{"formula": "Mg_Al at the Σ3 (112)[1-10] STGB in CsCl-type IrAl", "case": "solute coverage of one atom per 0.88 nm²", "xc": "r2SCAN meta-GGA", "remark": "not checked against measurements", "segregation energy at the most stable site, relative to a substitutional site in bulk IrAl (negative = favorable segregation) [eV]": 0.08}